{"compound": "monoclinic Cu2ZnGa2S5", "space_group": "Cm, No. 8", "method": "mTASK", "threshold energy for strong absorption (10 per micrometer) [eV]": 3.116, "reflectance R at λ = 589 nm [%]": 19.99, "refractive index at 589 nm": 2.615, "extinction coefficient k at 589 nm": 0.079, "refractive index at 193 nm": 2.705, "extinction coefficient k at 193 nm": 1.339}
{"compound": "monoclinic SnPb5O8", "space_group": "P2/m, No. 10", "method": "DFT-HSE06", "threshold energy for strong absorption (10 per micrometer) [eV]": 3.368, "reflectance R at λ = 589 nm [%]": 17.81, "refractive index at 589 nm": 2.460, "extinction coefficient k at 589 nm": 0.000, "refractive index at 193 nm": 2.386, "extinction coefficient k at 193 nm": 1.449}
{"compound": "monoclinic Sn4Hg2SeS2Te3", "space_group": "Pm, No. 6", "method": "SCAN+rVV10", "threshold energy for strong absorption (10 per micrometer) [eV]": 1.122, "reflectance R at λ = 589 nm [%]": 49.44, "refractive index at 589 nm": 3.749, "extinction coefficient k at 589 nm": 2.666, "refractive index at 193 nm": 1.263, "extinction coefficient k at 193 nm": 1.819}
{"compound": "rhombohedral Mg8N4H3F", "space_group": "R-3m, No. 166", "method": "DFT-HSE06", "threshold energy for strong absorption (10 per micrometer) [eV]": 4.191, "reflectance R at λ = 589 nm [%]": 12.70, "refractive index at 589 nm": 2.107, "extinction coefficient k at 589 nm": 0.008, "refractive index at 193 nm": 2.293, "extinction coefficient k at 193 nm": 1.168}
{"compound": "cubic KTaO3", "space_group": "Pm-3m, No. 221", "system": "tantalum-site arsenic, 25% As doping", "method": "revTPSS", "threshold energy for strong absorption (10 per micrometer) [eV]": 3.418, "reflectance R at λ = 589 nm [%]": 17.93, "refractive index at 589 nm": 2.469, "extinction coefficient k at 589 nm": 0.000, "refractive index at 193 nm": 1.141, "extinction coefficient k at 193 nm": 0.971}
{"compound": "monoclinic Ge2Mg2Se2STe", "space_group": "Cm, No. 8", "method": "DFT-PBEsol", "threshold energy for strong absorption (10 per micrometer) [eV]": 1.442, "reflectance R at λ = 589 nm [%]": 54.92, "refractive index at 589 nm": 4.719, "extinction coefficient k at 589 nm": 3.027, "refractive index at 193 nm": 1.627, "extinction coefficient k at 193 nm": 2.075}
{"compound": "monoclinic AgGaP2Se4S2", "space_group": "C2, No. 5", "method": "DFT-r2SCAN", "threshold energy for strong absorption (10 per micrometer) [eV]": 2.619, "reflectance R at λ = 589 nm [%]": 26.22, "refractive index at 589 nm": 3.084, "extinction coefficient k at 589 nm": 0.200, "refractive index at 193 nm": 2.454, "extinction coefficient k at 193 nm": 1.705}
{"compound": "monoclinic Cu2Ag2TiTe4", "space_group": "C2, No. 5", "method": "GAM", "threshold energy for strong absorption (10 per micrometer) [eV]": 1.429, "reflectance R at λ = 589 nm [%]": 40.01, "refractive index at 589 nm": 3.300, "extinction coefficient k at 589 nm": 1.874, "refractive index at 193 nm": 1.623, "extinction coefficient k at 193 nm": 1.975}
{"compound": "Ba4Si3GeN8", "space_group": "P-4", "method": "r²SCAN50", "threshold energy for strong absorption (10 per micrometer) [eV]": 6.705, "reflectance R at λ = 589 nm [%]": 11.97, "refractive index at 589 nm": 2.058, "extinction coefficient k at 589 nm": 0.000, "refractive index at 193 nm": 2.565, "extinction coefficient k at 193 nm": 0.002}
{"compound": "Th2Tl2Au2Se5S", "space_group": "Amm2", "method": "DFT-PBEsol", "threshold energy for strong absorption (10 per micrometer) [eV]": 2.137, "reflectance R at λ = 589 nm [%]": 38.71, "refractive index at 589 nm": 4.250, "extinction coefficient k at 589 nm": 0.415, "refractive index at 193 nm": 1.810, "extinction coefficient k at 193 nm": 1.882}
{"compound": "KNaCdSnS4", "space_group": "C2", "method": "DFT-r2SCAN", "threshold energy for strong absorption (10 per micrometer) [eV]": 3.397, "reflectance R at λ = 589 nm [%]": 15.81, "refractive index at 589 nm": 2.320, "extinction coefficient k at 589 nm": 0.000, "refractive index at 193 nm": 2.019, "extinction coefficient k at 193 nm": 1.558}
{"compound": "rhombohedral Ir4Bi3SbSe4", "space_group": "R3, No. 146", "method": "TASK", "threshold energy for strong absorption (10 per micrometer) [eV]": 1.697, "reflectance R at λ = 589 nm [%]": 51.71, "refractive index at 589 nm": 5.550, "extinction coefficient k at 589 nm": 1.753, "refractive index at 193 nm": 1.839, "extinction coefficient k at 193 nm": 2.367}
{"compound": "rhombohedral Rh4Bi3PS4", "space_group": "R3, No. 146", "method": "PBE0", "threshold energy for strong absorption (10 per micrometer) [eV]": 2.080, "reflectance R at λ = 589 nm [%]": 50.08, "refractive index at 589 nm": 5.784, "extinction coefficient k at 589 nm": 0.565, "refractive index at 193 nm": 1.753, "extinction coefficient k at 193 nm": 2.605}
{"compound": "Si2PN", "space_group": "P2/m", "method": "DFT-HSE06", "threshold energy for strong absorption (10 per micrometer) [eV]": 2.556, "reflectance R at λ = 589 nm [%]": 26.91, "refractive index at 589 nm": 3.139, "extinction coefficient k at 589 nm": 0.220, "refractive index at 193 nm": 2.576, "extinction coefficient k at 193 nm": 1.704}
{"compound": "monoclinic Ba2BiSbO6", "method": "DFT-PBEsol", "threshold energy for strong absorption (10 per micrometer) [eV]": 2.735, "reflectance R at λ = 589 nm [%]": 20.07, "refractive index at 589 nm": 2.623, "extinction coefficient k at 589 nm": 0.000, "refractive index at 193 nm": 2.136, "extinction coefficient k at 193 nm": 1.119}
{"compound": "monoclinic InGaAl8As4Sb6", "space_group": "Pm, No. 6", "method": "DFT-HSE06", "threshold energy for strong absorption (10 per micrometer) [eV]": 2.595, "reflectance R at λ = 589 nm [%]": 32.05, "refractive index at 589 nm": 3.604, "extinction coefficient k at 589 nm": 0.128, "refractive index at 193 nm": 1.141, "extinction coefficient k at 193 nm": 2.582}